DFT results

Formula & Symmetry & Method & Result \\
\hline
EuZn₂PN₄ & I4̄2m & r²SCAN & states at Fermi level 0.48 per eV per atom; unenhanced Sommerfeld coefficient 8.96 mJ/(mol K²) \\
Y₂MnO₄(AsO₄) & I4̄m2 & r²SCAN+U & rms displacement along one axis at 0 K (Y) 0.035 Å; rms displacement along one axis at 0 K (Mn) 0.037 Å; rms displacement along one axis at 0 K (As) 0.034 Å; rms displacement along one axis at 0 K (O) 0.060 Å \\
cubic Ca(110)/trigonal GeO₂(101̄0) interface & - & r²SCAN+rVV10 & shortest distance across 2.21 Å; interface dipole -1.40 eV \\
Ca₈CuAu₂ & Cm & r²SCAN & field gradient Vzz (Au) -14.8 ×10²¹ V/m²; field gradient's asymmetry (Au) 0.32 \\